r2SCAN+U shifted to the HSE06 gap gives NaMo2O2(PO4)(P2O7) in P21/c a n (λ = 589 nm, E at 7° to a) of 1.80, a refractive index at 589 nm nearly normal to the ab plane of 1.87 and a nb(589 nm) of 1.89.
r2SCAN+rVV10 predicts that KNa2NpI6 in R3 has a hole effective mass mh* in the (001) plane of 27 m_e and a mh* along c of 5.3 m_e.